Simulation summary

c-Si, F at an interstitial site (Fᵢ), defect charge +1, C2 point symmetry | DFT (r2SCAN) | mean F–Si distance over 2 neighbors of the defect F atom in a 64-site cell with one k-point 1.742 Å | net spin magnetic moment 0 Bohr magnetons